First-principles data

Calculations on the removal of one surface atom as InCl3(g) on initially bare bixbyite In2O3(111), after adsorbing 10.1 HCl per nm² (1.78 nm² cell) with rev-vdW-DF2//r²SCAN+rVV10 (remark: not checked against measurements; a rebuilt layer, which a real surface needn't reach; an upper bound) yield a removal energy of the most easily removed site found, with surface species providing any ligands of 1.26 eV.
With r²SCAN, we obtain for an O atom (bonded to 1 In and 2 Ga; 1.85 Å from the defect) at interstitial H (charge -1; as a hydroxyl; nearest metals Zn at 2.3 Å, Ga at 2.4 Å, Ga at 2.4 Å, In at 2.8 Å and In at 3.2 Å) in amorphous mixed oxide of indium, gallium and zinc in the atomic proportions 1:3:2 (remark: such values missed their lab check; a learned potential made the glass; metals trap two of the electrons, and in HSE06 such forms are almost never as stable as charge +1; includes a lasting rearrangement of the glass) a NQCC C_Q for ¹⁷O of 4.25 MHz and an asymmetry parameter η of the electric field gradient tensor of 0.40.
With scalar-relativistic LDA, we obtain for the isolated neutral F–Te diatomic system (lowest electronic state found, head-on collision, vs. center-of-mass energy) (remark: not checked against measurements) an internuclear separation at closest approach for E = 1 eV of 1.453 angstrom, an internuclear separation at closest approach for E = 3 eV of 1.408 angstrom, an internuclear separation at closest approach for E = 10 eV of 1.304 angstrom, an internuclear separation at closest approach for E = 30 eV of 1.151 angstrom, an internuclear separation at closest approach for E = 100 eV of 0.938 angstrom and an internuclear separation at closest approach for E = 300 eV of 0.706 angstrom.
Calculations on the isolated neutral Fe–Ru diatomic system (lowest state identified, spin-unrestricted SCF) with scalar-relativistic ωB97M-V (remark: unlike r2SCAN's) yield a net number of unpaired electrons at 1.5 Å of 0.00 and a net number of unpaired electrons at 1.6 Å of 2.
Calculations on the Σ13 (431)[-111] symmetric tilt grain boundary in bcc Fe with r²SCAN (remark: not checked against measurements) yield a work of separation of the perfect crystal along the grain boundary planes of 5.22 J/m2.
With ωB97X-D3(BJ), we obtain for gaseous Pt(CO)2(NH3) (name: amminedicarbonylplatinum) a ZPVE of 1.469 eV.
Calculations on a Cr atom occupying a Zr lattice site (Cr(Zr)) in monoclinic ZrO2 (lowest-energy configuration for each charge state) with HSE06 (remark: the supercell may bias an open shell's anisotropy; not checked against measurements) yield a formation enthalpy change ΔHf of the defect (q = -2, EF = E_VBM) at -1.5% hydrostatic volumetric strain of 68 meV, a formation enthalpy change ΔHf of the defect (q = -2, EF = E_VBM) at +1.5% hydrostatic volumetric strain of -54 meV, a formation energy at -2% (001) biaxial strain relative to the unstrained crystal, charge state -2, Fermi level at the valence band maximum of 404 meV, a formation energy at +2% (001) biaxial strain relative to the unstrained crystal, charge state -2, Fermi level at the valence band maximum of -290 meV, a change in defect formation energy at -1% strain under uniaxial stress along [100], charge state -2, Fermi level at the VBM of 73 meV and a change in defect formation energy at +1% strain under uniaxial stress along [100], charge state -2, Fermi level at the VBM of -78 meV.
With rev-vdW-DF2//r²SCAN+rVV10, we obtain for the reaction O-H* + Ru(tmm)(CO)3 → O-Ru(CO)3(tmm·H)* (Ru(tmm)(CO)3 = tricarbonyl(trimethylenemethane)ruthenium) at a full inhibitor layer of 3-hexyne (bound by hexyne + H* → C6H11*; 2.8 per nm²) on Cu2O(100) with 5.6×10¹⁴ cm⁻² bridging OH (copper native oxide model) (cell footprint 1.43 nm²) (remark: not checked against measurements) a TS energy relative to separated reactants of 2.68 eV, a reaction barrier from the adsorbed state of 3.09 eV, a shift of the transition-state energy by the inhibitor, inhibited less uninhibited surface, each at its best site of 2.28 eV and an E(adsorbed products) − E(separated reactants) of 1.89 eV.
With RPBE on r²SCAN+rVV10 geometries, we obtain for single Ag atom on freestanding 1T-HfS2 monolayer with one S vacancy in the top S layer (remark: the same calculation in r2SCAN+rVV10 missed its lab check) a binding strength at the deepest site, measured from the isolated atom (positive if bound) of 2.16 eV, an ETS (through-sheet penetration, free atom = 0) of 1.36 eV, a relative energy of the deepest site (zero: adatom on pristine sheet) of -1.47 eV and an energy at the top of the pass-through path measured from the adatom state on the pristine monolayer of 2.05 eV.
With r²SCAN+rVV10//rev-vdW-DF2, we obtain for COH(ads) → OH(ads) + C(ads) on Si-terminated TaSi2(10-12) (remark: the same calculation in rev-vdW-DF2 missed its lab check) an energy barrier for the surface reaction from the adsorbed initial state of 0.68 eV.
Calculations on an O atom (bonded to 3 Zn at 1.88 to 1.91 Å) in amorphous mixed oxide of indium, gallium and zinc in the atomic proportions 1:1:4 (defect-free quenched configuration #2) with LAK on r²SCAN geometries (remark: such values missed their lab check; a learned potential made the glass) yield a NQCC C_Q for ¹⁷O of 3.67 MHz.
Calculations on the aqueous cleavage of the Si-O bond of SiF-O at a corner of the cage Si4O6, whose other corners bear H (a cluster model of SiO2) by water (3 additional explicit water molecules, pure water, associative mechanism) with B3LYP-D4/C-PCM (remark: this method missed its lab check) yield a ΔG at 25 °C from the lower to the upper of the two points defining the ωB97M-V barrier of 23.5 kJ/mol.
With r²SCAN ΔSCF, we obtain for a Ga atom (with a share of the trapped electrons; neighbours O at 1.82, 1.91 and 2.03 Å; nearest metal Zn at 2.49 Å; 2.35 Å from the defect) at an O vacancy (charge 0; the missing O was bonded to 2 Ga and 1 Zn; nearest metals Ga at 2.1 Å, Ga at 2.4 Å, Zn at 2.6 Å, In at 3.6 Å and In at 3.6 Å) in amorphous InGaZnO4 of low density (4.75 g/cm³) (remark: not checked against measurements; a learned potential made the glass) a ΔBE(Ga 2p) relative to the Ga mean in the defect-free film of -0.04 eV.
With rev-vdW-DF2, we obtain for adsorbed CH3C(O)NCH2 on Ru(10-15) a ΔE_ZPE upon adsorption of 0.03 eV, an adsorbate net charge from Bader charge analysis of -0.61 e, a ΔΦ_ads at an area of 1.35 nm² per adsorbate of -0.46 eV and a highest harmonic wavenumber of the adsorbate of 3059 cm-1.
Calculations on a Cl atom (bonded to 2 Al of the surface) of reacted HfCl4 (split into Cl3Hf (on F and O) and Cl (on Al)) on Al2O3 (amorphous, 7.2 surface F per nm²) (adsorption density 0.90 nm⁻²) with PBEsol ΔSCF on r²SCAN+rVV10 geometries (remark: not checked against measurements; one small patch, and a learned potential made the glass; the surface is metastable, as it has a lower form; other products may be lower) yield a Cl 2p3/2 binding energy shift relative to Cl bonded to Hf in gas-phase HfCl4 of -0.40 eV.
Calculations on a Cl atom (bonded to P; one of 3 alike) of gaseous phosphoryl chloride (POCl3) (molecule in isolation) with PBEsol ΔSCF on r²SCAN+rVV10 geometries yield an EB(Cl 2p3/2) (E_vac = 0, calibrated to one experimental line) of 207.17 eV and a Cl 2p3/2 binding energy shift relative to Cl bonded to H in gas-phase HCl of -0.22 eV.
With r²SCAN+rVV10, we obtain for one Ne atom on free-standing monolayer 1H-WS2 with two S vacancies, one in each face and as close as they can be (in its physisorption well) a distance d from the membrane midplane of 3.62 angstrom, a lateral distance d_lat to the centre of the defect of 0.06 angstrom, a q_Bader(Ne) of -0.02 e, a shortest distance between the guest Ne and the W atoms of the sheet of 3.95 angstrom, a shortest distance between the guest Ne and the S atoms of the sheet of 3.65 angstrom and a largest sheet-atom displacement of 0.00 angstrom.
With r²SCAN, we obtain for silicon-doped InP (F-43m) with a dopant concentration of 6.1×10²⁰ atoms/cm³ (3.12% of the indium replaced) (r2SCAN+rVV10-optimized lattice of the undoped material, ordered uncharged dopants) (remark: not checked against measurements; rough, as the carriers share unlike valleys) a direction-averaged linear strain of the lattice at zero stress of -0.178 %, a lattice strain Δa/a0 normalised by the number of dopant atoms per unit volume of -2.90 Å^3 and a calculated change in Eg due only to the lattice strain from the dopants of 0.031 eV.
With optB88-vdW//rev-vdW-DF2, we obtain for the reaction Ti(CH3CH(CH3)O)4* → Ti(CH3CH(CH3)O)3* + CH3CH(CH3)O* on N/Ti-terminated TiN(100) (remark: the same calculation in rev-vdW-DF2 missed its lab check) an energy barrier for the surface reaction from the adsorbed initial state of 1.60 eV and an apparent activation energy relative to the gas-phase reactant of -2.78 eV.
Calculations on adsorbed CH2CHOH on Pt(111) with rev-vdW-DF2 (remark: this method missed its lab check) yield an E_ads (negative if bound) of -1.51 eV and a formation energy relative to CH4(g), H2O(g) and H2(g) of 1.44 eV.
Calculations on the hcp–bcc heterophase boundary joining Ti(0001) to W(110) (listed bottom to top, 14:15 surface-cell match, strain ≤ 1%, close-packed rows parallel) with r²SCAN (remark: an idealized interface) yield an interlayer separation d (lower Ti/upper W) of 2.26 angstrom and a minimum interatomic distance d_min between the lower Ti slab and the upper W slab of 2.70 angstrom.
With ωB97M-V//ωB97X-D3(BJ), we obtain for the appearance of O⁺ from gaseous WOCl4(C2H4) under electron impact (co-products: WCl4(C2H4) + 2 e⁻) (remark: not checked against measurements; a ground state's spin is unsure) a thermodynamic threshold energy at 0 K of 19.48 eV.
With RPBE ΔSCF on r²SCAN+rVV10 geometries, we obtain for a surface Co atom (bonded to 7 Si, and to Hf of the adsorbate; 0.6 Å below the adsorbate-free surface's top heavy atom; one of 3 alike) beside intact adsorbed Hf(NEtMe)4 on bare CoSi2(111), ending in a Si-Co-Si trilayer (coverage 0.91 per nm²) (remark: its lab check passed, but had no case like this) a Co 2p3/2 binding energy shift relative to the substrate peak of -0.17 eV.
With RPBE on r²SCAN+rVV10 geometries, we obtain for single Cr atom on freestanding pristine monolayer 1H-MoTe2 (remark: not checked against measurements; the top is a crossing of two electronic states; assumes that the spin changes freely) a barrier to cross the sheet from its most stable binding site of 2.70 eV.